Calculated properties

Within r2SCAN on HSE06 geometries, a C–Li defect pair (C_O–Liᵢ) in monoclinic hafnium oxide (charge 0, spin 1/2, on the O site with 4 Hf at a mean 2.20 Å, about C1 symmetry, nucleus: O with 3 Hf at 2.07 to 2.17 Å and 1 Li at 2.08 Å, 2.79 Å from the atom with the most spin) (remark: in a test radical the isotropic part was over 25% off the all-electron value) is found to have a ¹⁷O hyperfine coupling (A_xx + A_yy + A_zz)/3 of -9.35 MHz and a uniaxial hyperfine constant b of the oxygen-17 nucleus (A∥ = a + 2b) of -3.41 MHz. Zn_Hf defect near the interface between amorphous HfO₂ and the amorphous InGaZn₄O₇ beneath it (5.9 Å into the amorphous HfO2 from interface 1, at a site bonded to 6 O) was studied in HSE06 (remark: one site in one model; a metastable level; includes a wider rearrangement of the stack; involves a charge at which the stack's own anions bond to each other; not converged with the cell's size; this method missed its lab check; includes rebonding), where its mass-weighted atomic displacement on charge capture or emission, ΔQ (0/-1) equals 33.8 amu^½ Å. An O atom (bonded to 3 In and 1 Zn; 2.94 Å from the defect) at an O vacancy (charge 0; the missing O was bonded to 2 In and 2 Zn; nearest metals In at 1.7 Å, In at 2.0 Å, Zn at 2.1 Å, Zn at 2.5 Å and In at 3.6 Å) in amorphous In-Zn oxide (In:Zn = 1:1) was studied in r²SCAN (remark: such values missed their lab check; a learned potential made the glass), where its NQCC C_Q for ¹⁷O equals -2.56 MHz and its EFG asymmetry parameter η equals 0.56. Within r²SCAN, polar o-Hf₀.₅Zr₀.₅O₂ with 6.25% of the cations replaced by Sr and 3.12% of the O sites left vacant as compensation ((001) film at +2% biaxial strain, one quasi-random Hf15Zr15Sr2O62 cell, uniform polarization reversal with oxygen crossing the cation planes, through Pbcm) (remark: the same calculation in r2SCAN+rVV10 missed its lab check; real films switch at far lower fields) is found to have an E_c,int from the path's maximum slope, forward direction of 17.5 MV/cm and an E_c,int from the path's maximum slope, backward direction of 17.7 MV/cm. Within HSE06, an As–Mn defect pair (As_N–Mn_Ga) in gallium nitride (GaN) (charge 0, spin 2, about C3v symmetry, nucleus: As with 3 Ga at 2.30 Å and 1 Mn at 2.31 Å, part of the defect, 2.31 Å from the atom with the most spin) is found to have a ⁷⁵As nuclear quadrupole coupling constant of 111 MHz, an EFG asymmetry parameter η of 0.00, a Voronoi spin population of the atom of -0.198 electrons, a s-orbital spin population in the atom's PAW sphere of -0.013 electrons, a p contribution to the site's PAW-sphere spin magnetisation of -0.131 electrons and a d-projected spin magnetization within the atom's PAW sphere of 0.008 electrons. A Ca–vacancy defect pair (Ca_Zr–V_O) in monoclinic zirconia [P2₁/c, monoclinic] (charge +1, spin 1/2, on the O site with 3 Zr at a mean 2.09 Å, about C1 symmetry, nucleus: Zr with 7 O at 2.05 to 2.25 Å, 2.25 Å from the atom with the most spin) was studied in r2SCAN on HSE06 geometries (remark: this charge is never the stable one; the isotropic part lacks core polarization; in a test radical the isotropic part was over 25% off the all-electron value), where its axial hyperfine parameter b of ⁹¹Zr (defined by A∥ = a + 2b) equals 0.41 MHz. Within RPBE + transition-state theory with r2SCAN vibrations, interstitial Hf (Hfᵢ) in Al₃Hf [I4/mmm, tetragonal] (D022 structure) (remark: the same calculation in r2SCAN missed its lab check on diffusion in compounds; its lowest form is Hf on Al's site plus Al interstitial; a lower path may exist) is found to have a log10 D_d ∥ c (defect diffusivity in cm²/s, T = 300 °C) of -22.7. diffusion of the interstitial H in bulk NiAl was studied in GGA-PBEsol (remark: the same calculation in r2SCAN missed its lab check), where its migration energy equals 0.56 eV. The reaction SiH3(g) + H* → SiH4(g) (abstraction by a radical) at a surface C atom on H-saturated diamond(111) (0.88 nm² cell) was studied in HSE06-D3(BJ)//r2SCAN+rVV10 with a CCSD(T) cluster correction (remark: r2SCAN+rVV10 missed its lab check on barriers), where its transition-state energy relative to the adsorbed state equals 0.79 eV, its ΔE‡ measured from the infinitely separated reactants equals 0.59 eV, its reverse barrier from the adsorbed products equals 0.25 eV and its overall kinetic barrier for reaction and desorption (largest cumulative climb between any state and a later one) equals 0.79 eV. An ordered alloy with Re on 1 of 16 W sites in W [Im-3m] (neutral W15Re cell of symmetry Pm-3m, in tension along [100], other stresses relaxed) was studied in r²SCAN, where its strain perpendicular to both the pulling direction and [010] at 1% axial extension equals -0.3 %, its strain perpendicular to both the pulling direction and [010] at 2.5% axial extension equals -0.7 %, its strain perpendicular to both the pulling direction and [010] at 5% axial extension equals -1.3 %, its strain perpendicular to both the pulling direction and [010] at 7.5% axial extension equals -2.0 %, its strain perpendicular to both the pulling direction and [010] at 10% axial extension equals -2.8 % and its strain perpendicular to both the pulling direction and [010] at 12.5% axial extension equals -3.6 %. A Ga atom (neighbours O at 1.89, 1.91, 1.92, 1.98 and 1.99 Å; nearest metal Ga at 2.94 Å) in amorphous indium gallium oxide with an atomic In:Ga ratio of 1:2 (defect-free, quenched sample 6) was studied in LAK ΔSCF on r2SCAN geometries (remark: not checked against measurements; a learned potential made the glass), where its core-electron binding energy shift ΔCEBE of Ga 2p from the Ga mean in the defect-free film equals -0.53 eV. Within harmonic transition-state theory on RPBE//rev-vdW-DF2, Rh(C₂H₄)₂* dissociation to Rh(C₂H₄)* and C₂H₄* on Al–Rh-terminated RhAl(110) with an adlayer of 11.9 Al atoms nm⁻² (1.01 nm² cell) is found to have a log10 k_fwd (s⁻¹) at 200 °C of 3.8, a log10 k_fwd (s⁻¹) at 300 °C of 5.1, a log10 k_fwd (s⁻¹) at 400 °C of 6.1 and a 300 °C reverse rate constant per site at unit coverages, log10(k/s⁻¹) of -1.2. Within HSE06 ΔSCF on r2SCAN geometries, an In atom (with a share of the trapped electrons; neighbours O at 2.13, 2.14, 2.19 and 2.24 Å; nearest metal In at 2.78 Å; 2.05 Å from the defect) at an O vacancy (charge 0; the missing O was bonded to 3 In and 1 Ga; nearest metals In at 1.9 Å, In at 2.1 Å, In at 2.3 Å, Ga at 2.9 Å and Zn at 3.3 Å) in amorphous In-Ga-Zn oxide (In:Ga:Zn = 3:1:2) (remark: not checked against measurements; a learned potential made the glass) is found to have a core-electron binding energy shift ΔCEBE of In 3d from the In mean in the defect-free film of -0.27 eV. Within HISS, Mo on Ga's site in zinc-blende GaAs [F-43m] (net spin 1 μB at charge 0 and 0 μB at charge -1) (remark: the spin is unsure; such values missed their lab check) is found to have an emission bandwidth at 0 K for electron capture by a center of charge 0 of 0.10 eV and an emission FWHM at 0 K for hole capture in charge state -1 of 0.10 eV. The band of the antisymmetric Si-C stretch of CH3 bonded to Mo and Si (one mode per cell) at the reacting site after the step SiMe3(NMe2) → SiMe3* + NMe2* on bare (110)-oriented Mo (1.1 nm² cell) was studied in r2SCAN+rVV10 (remark: the product may have lower forms), where its mean length of the bonds involved in the stretch equals 1.921 Å and its bond-parallel Cartesian force constant k_∥ between the two bonded atoms equals 9.9 eV/Å². The removal of one surface atom as H2O(g) on initially bare anatase TiO2(001), after adsorbing 1.6 HF per nm² (1.28 nm² cell) was studied in r2SCAN+rVV10 (remark: not checked against measurements; a rebuilt layer, which a real surface needn't reach; an upper bound; the starting surface has a lower form), where its lowest removal energy found among the sites, with any ligands supplied by the surface equals 2.88 eV. A Ga atom (bonded to 5 O; 3.65 Å from the defect) at an O vacancy with one H 2.2 Å away (charge -1; as H on metal; the missing O was bonded to 1 Ga and 3 Zn; the metals nearest to the vacant site are Ga at 1.5 Å, Zn at 1.7 Å, Zn at 1.8 Å, Zn at 2.0 Å and Ga at 3.3 Å) in amorphous gallium zinc oxide with an atomic Ga:Zn ratio of 1:1 was studied in r²SCAN (remark: not checked against measurements; a learned potential made the glass; metals trap two of the electrons; without the cell's charged background, about 0.2 eV higher per unit of positive charge; with the core hole its sign may differ), where its Ga 1s binding energy shift in the initial-state approximation, relative to the Ga mean in the pristine film equals 0.10 eV and its Ga 1s binding energy shift without final-state effects, relative to the same atom in the absence of the defect equals 0.00 eV. rutile TiO2 with 1 Sc for Ti and 1 P for Ti in 16 formula units (lowest arrangement found, stress-free, space group Fmm2, the ideal rutile cell's axes a ≤ b) was studied in r2SCAN+rVV10 (remark: not checked against measurements; functionals disagree on whether it's polar; the cell is polar, so this may be a frozen ferroelectric's response; undoped rutile TiO2 comes out much too soft; includes local shifts around the defects), where its P_ionic from formal oxidation states equals 3.1 μC cm⁻². the reaction AlBrCl2* → AlBrCl* + Cl* on Al-terminated D023-ZrAl3(110) was studied in harmonic transition-state theory on RPBE//rev-vdW-DF2, where its log10 k_fwd (s⁻¹) at 200 °C equals 11.7, its log10 k_fwd (s⁻¹) at 300 °C equals 11.9, its log10 k_fwd (s⁻¹) at 400 °C equals 12.0, its 300 °C reverse rate constant per site at unit coverages, log10(k/s⁻¹) equals 10.4 and its log10 of the reaction probability per gas-surface collision at 300 °C equals 0.0. The reaction Si-CH3 + HBr → Si-Br + CH4 of one molecule with one Si-CH3 bond in hydrogenated amorphous silicon carbide (SiC:H) with 42% H (modelled as Si40C44H60) (at one 1.88 Å bond picked for a low transition state, with the attacked Si bonded to 4 C, and the leaving C to 3 H and 1 Si at angles of 106°, 108° and 120° to the bond, at the transition state) was studied in r2SCAN+rVV10 (remark: the glass is a bond-switching model), where its QTAIM charge of the attacked Si center equals 2.74 e, its Bader charge q(C) of the leaving atom equals -0.67 e, its Bader charge on the Br atom of the molecule equals -0.58 e and its QTAIM charge of the transferred H atom equals 0.26 e. N_O defect near the interface between amorphous SiO₂ and the amorphous InGaZnO₄ beneath it (5.5 Å into the amorphous SiO2 from interface 1, at a site bonded to 2 Si) was studied in HSE06 (remark: one site in one model; not converged with the cell's size; this method missed its lab check; includes rebonding), where its mass-weighted atomic displacement on charge capture or emission, ΔQ (+2/0) equals 13.0 amu^½ Å. Within harmonic transition-state theory on rev-vdW-DF2, H₂O(ads) → OH(ads) + H(ads) on Ru(0001) with 1.3 nm⁻² of preadsorbed 2,3-dimethylbutadiene (1.59 nm² cell, dmbd: 2,3-dimethylbutadiene) (remark: this method missed its lab check on clean surfaces' barriers) is found to have a log10 k_fwd (s⁻¹) at 200 °C of 7.3, a log10 k_fwd (s⁻¹) at 300 °C of 8.3, a log10 k_fwd (s⁻¹) at 400 °C of 8.9 and a 300 °C reverse rate constant per site at unit coverages, log10(k/s⁻¹) of 4.2. The band of the Si-O stretch of OH bonded to Si (mixed with the symmetric N-C stretch of CH3 bonded to N; the higher in wavenumber of 2 such; 2 modes per cell) at the reacting site after the step O-H* + Mo(NMe2)4 → O-Mo(NMe2)3* + HNMe2 on (101) surface of α-cristobalite SiO₂ with 4.9 Q³ silanols/nm² (1.6 nm² cell) was studied in GGA-PBEsol (remark: such values missed their lab check in r2SCAN+rVV10; the product may have lower forms), where its intensity-weighted centroid of the harmonic frequencies equals 947 cm⁻¹. Within r2SCAN molecular dynamics, the recoil ejection of In from the surface of pristine (110) facet of In₀.₅Ga₀.₅As (kick 50° from the outward normal at a random open azimuth to the In atom, which has 3 In-As bonds to the surface and lies 0.71 Å below the highest atom, 1.46 nm² cell at 0 K, one trajectory after a recoil of 9.646 eV) (remark: may be off, as the trajectory didn't conserve energy well) is found to have a potential energy change ΔV at 21.21 fs along the trajectory of 1.03 eV, a potential energy change ΔV at 40.77 fs along the trajectory of 1.93 eV, a potential energy change ΔV at 63.86 fs along the trajectory of 2.39 eV, a potential energy change ΔV at 87.7 fs along the trajectory of 2.62 eV, a potential energy change ΔV at 114.83 fs along the trajectory of 2.79 eV and a potential energy change ΔV at 139.7 fs along the trajectory of 2.89 eV.